Computed values

Within r²SCAN, SrGa2Se4 (space group Cccm) is found to have a fixed-lattice dE_VBM/dT at room temperature of 0.33 meV/K, a zero-point shift ΔE_VBM without lattice expansion of 56 meV and a phonon-induced shift of the valence band top at room temperature in a fixed cell of 127 meV. tetragonal potassium palladium bromide (K2PdBr4) (space group P4/mmm) was studied in r²SCAN, where its fixed-lattice dE_VBM/dT at room temperature equals 0.70 meV/K, its zero-point shift ΔE_VBM without lattice expansion equals 113 meV and its phonon-induced shift of the valence band top at room temperature in a fixed cell equals 275 meV. Within r²SCAN, beta-MgMoO4 is found to have a fixed-lattice dE_VBM/dT at room temperature of 0.63 meV/K, a zero-point shift ΔE_VBM without lattice expansion of 371 meV and a phonon-induced shift of the valence band top at room temperature in a fixed cell of 483 meV. Pr2Be2GeO7 (space group P-421m) was studied in r²SCAN, where its conduction band edge slope dE_c/dT at room temperature with fixed lattice parameters equals -0.37 meV/K, its fixed-lattice zero-point renormalisation of the conduction band edge equals -234 meV and its electron–phonon renormalisation of the conduction band minimum at room temperature with fixed lattice parameters equals -290 meV. orthorhombic ZnGeAsP (space group I212121) was studied in r²SCAN, where its fixed-lattice dE_VBM/dT at room temperature equals 0.08 meV/K, its zero-point shift ΔE_VBM without lattice expansion equals 17 meV and its phonon-induced shift of the valence band top at room temperature in a fixed cell equals 32 meV. Within r²SCAN, Ba3SbP (space group P21/c) is found to have a fixed-lattice dE_VBM/dT at room temperature of 0.40 meV/K, a zero-point shift ΔE_VBM without lattice expansion of 83 meV and a phonon-induced shift of the valence band top at room temperature in a fixed cell of 168 meV. Within r²SCAN, orthorhombic strontium aluminum sulfide (SrAl2S4) (space group Cccm) is found to have a conduction band edge slope dE_c/dT at room temperature with fixed lattice parameters of -0.25 meV/K, a fixed-lattice zero-point renormalisation of the conduction band edge of -83 meV and an electron–phonon renormalisation of the conduction band minimum at room temperature with fixed lattice parameters of -130 meV. Within r²SCAN, hexagonal cadmium telluride (CdTe) (space group P6422) is found to have a fixed-lattice dE_VBM/dT at room temperature of 0.04 meV/K, a zero-point shift ΔE_VBM without lattice expansion of 16 meV and a phonon-induced shift of the valence band top at room temperature in a fixed cell of 24 meV. scheelite-type YVO4 (space group I41/a) was studied in r²SCAN, where its fixed-lattice dE_VBM/dT at room temperature equals 0.36 meV/K, its zero-point shift ΔE_VBM without lattice expansion equals 273 meV and its phonon-induced shift of the valence band top at room temperature in a fixed cell equals 331 meV. cubic zinc iridium sulfide (ZnIr2S4) (space group Fd-3m) was studied in r²SCAN, where its fixed-lattice dE_VBM/dT at room temperature equals 0.18 meV/K, its zero-point shift ΔE_VBM without lattice expansion equals 32 meV and its phonon-induced shift of the valence band top at room temperature in a fixed cell equals 69 meV. Within r²SCAN, zinc-blende MgTe is found to have a conduction band edge slope dE_c/dT at room temperature with fixed lattice parameters of -0.42 meV/K, a fixed-lattice zero-point renormalisation of the conduction band edge of -45 meV and an electron–phonon renormalisation of the conduction band minimum at room temperature with fixed lattice parameters of -144 meV. chalcopyrite CuGaS2 was studied in r²SCAN, where its fixed-lattice dE_VBM/dT at room temperature equals -0.01 meV/K, its zero-point shift ΔE_VBM without lattice expansion equals 19 meV and its phonon-induced shift of the valence band top at room temperature in a fixed cell equals 12 meV. Within r²SCAN, tetragonal BaSi2As2 (space group P42mc) is found to have a conduction band edge slope dE_c/dT at room temperature with fixed lattice parameters of -0.12 meV/K, a fixed-lattice zero-point renormalisation of the conduction band edge of -33 meV and an electron–phonon renormalisation of the conduction band minimum at room temperature with fixed lattice parameters of -55 meV. cubic mercury cadmium telluride (HgCd3Te4) (space group P-43m) was studied in r²SCAN, where its conduction band edge slope dE_c/dT at room temperature with fixed lattice parameters equals -0.02 meV/K, its fixed-lattice zero-point renormalisation of the conduction band edge equals -10 meV and its electron–phonon renormalisation of the conduction band minimum at room temperature with fixed lattice parameters equals -13 meV. orthorhombic calcium aluminum antimonide (Ca5Al2Sb6) (space group Pbam) was studied in r²SCAN, where its fixed-lattice dE_VBM/dT at room temperature equals 0.02 meV/K, its zero-point shift ΔE_VBM without lattice expansion equals 16 meV and its phonon-induced shift of the valence band top at room temperature in a fixed cell equals 19 meV. monoclinic Ag2CdSiTeS3 (space group Cm) was studied in r²SCAN, where its fixed-lattice dE_VBM/dT at room temperature equals 0.15 meV/K, its zero-point shift ΔE_VBM without lattice expansion equals 40 meV and its phonon-induced shift of the valence band top at room temperature in a fixed cell equals 68 meV. cubic Cd4Te3Se (space group P-43m) was studied in r²SCAN, where its fixed-lattice dE_VBM/dT at room temperature equals 0.15 meV/K, its zero-point shift ΔE_VBM without lattice expansion equals 23 meV and its phonon-induced shift of the valence band top at room temperature in a fixed cell equals 57 meV. Within r²SCAN, perovskite YGaO3 (space group Pnma) is found to have a conduction band edge slope dE_c/dT at room temperature with fixed lattice parameters of -0.30 meV/K, a fixed-lattice zero-point renormalisation of the conduction band edge of -193 meV and an electron–phonon renormalisation of the conduction band minimum at room temperature with fixed lattice parameters of -238 meV. MgCd4O5 (space group I-4) was studied in r²SCAN, where its fixed-lattice dE_VBM/dT at room temperature equals 0.28 meV/K, its zero-point shift ΔE_VBM without lattice expansion equals 119 meV and its phonon-induced shift of the valence band top at room temperature in a fixed cell equals 174 meV. Within r²SCAN, SrCa2O3 (space group P-3m1) is found to have a conduction band edge slope dE_c/dT at room temperature with fixed lattice parameters of -0.07 meV/K, a fixed-lattice zero-point renormalisation of the conduction band edge of -139 meV and an electron–phonon renormalisation of the conduction band minimum at room temperature with fixed lattice parameters of -141 meV. Within r²SCAN, tetragonal silver cadmium indium sulfide (AgCd2InS4) (space group I-42m) is found to have a conduction band edge slope dE_c/dT at room temperature with fixed lattice parameters of -0.15 meV/K, a fixed-lattice zero-point renormalisation of the conduction band edge of -32 meV and an electron–phonon renormalisation of the conduction band minimum at room temperature with fixed lattice parameters of -63 meV. delta-SrSiO3 was studied in r²SCAN, where its conduction band edge slope dE_c/dT at room temperature with fixed lattice parameters equals -0.39 meV/K, its fixed-lattice zero-point renormalisation of the conduction band edge equals -202 meV and its electron–phonon renormalisation of the conduction band minimum at room temperature with fixed lattice parameters equals -269 meV. Within r²SCAN, chalcopyrite AgInS2 (space group I-42d) is found to have a conduction band edge slope dE_c/dT at room temperature with fixed lattice parameters of -0.08 meV/K, a fixed-lattice zero-point renormalisation of the conduction band edge of -28 meV and an electron–phonon renormalisation of the conduction band minimum at room temperature with fixed lattice parameters of -42 meV. Within r²SCAN, cubic indium aluminum arsenide (In7AlAs8) (space group F-43m) is found to have a fixed-lattice dE_VBM/dT at room temperature of 0.14 meV/K, a zero-point shift ΔE_VBM without lattice expansion of 19 meV and a phonon-induced shift of the valence band top at room temperature in a fixed cell of 52 meV. Within r²SCAN, wurtzite ZnS is found to have a fixed-lattice dE_VBM/dT at room temperature of 0.18 meV/K, a zero-point shift ΔE_VBM without lattice expansion of 52 meV and a phonon-induced shift of the valence band top at room temperature in a fixed cell of 88 meV. Within r²SCAN, GaNbO4 (space group P2/c) is found to have a conduction band edge slope dE_c/dT at room temperature with fixed lattice parameters of -0.20 meV/K, a fixed-lattice zero-point renormalisation of the conduction band edge of -212 meV and an electron–phonon renormalisation of the conduction band minimum at room temperature with fixed lattice parameters of -239 meV. Within r²SCAN, tarbuttite (Zn2(PO4)(OH)) is found to have a fixed-lattice dE_VBM/dT at room temperature of 0.44 meV/K, a zero-point shift ΔE_VBM without lattice expansion of 349 meV and a phonon-induced shift of the valence band top at room temperature in a fixed cell of 426 meV. Ba4Te2SeS (space group P2/m) was studied in r²SCAN, where its conduction band edge slope dE_c/dT at room temperature with fixed lattice parameters equals -0.12 meV/K, its fixed-lattice zero-point renormalisation of the conduction band edge equals -40 meV and its electron–phonon renormalisation of the conduction band minimum at room temperature with fixed lattice parameters equals -62 meV. Within r²SCAN, YSc3O6 (space group P21/m) is found to have a conduction band edge slope dE_c/dT at room temperature with fixed lattice parameters of -0.08 meV/K, a fixed-lattice zero-point renormalisation of the conduction band edge of -174 meV and an electron–phonon renormalisation of the conduction band minimum at room temperature with fixed lattice parameters of -180 meV. Within r²SCAN, chalcopyrite AgGaSe2 (space group I-42d) is found to have a conduction band edge slope dE_c/dT at room temperature with fixed lattice parameters of -0.06 meV/K, a fixed-lattice zero-point renormalisation of the conduction band edge of -17 meV and an electron–phonon renormalisation of the conduction band minimum at room temperature with fixed lattice parameters of -29 meV. Within r²SCAN, LiNbO2 (space group P63/mmc) is found to have a fixed-lattice dE_VBM/dT at room temperature of 0.06 meV/K, a zero-point shift ΔE_VBM without lattice expansion of 66 meV and a phonon-induced shift of the valence band top at room temperature in a fixed cell of 73 meV. Within r²SCAN, orthorhombic magnesium carbide (Mg2C3) (space group Pnnm) is found to have a fixed-lattice dE_VBM/dT at room temperature of 0.23 meV/K, a zero-point shift ΔE_VBM without lattice expansion of 153 meV and a phonon-induced shift of the valence band top at room temperature in a fixed cell of 190 meV.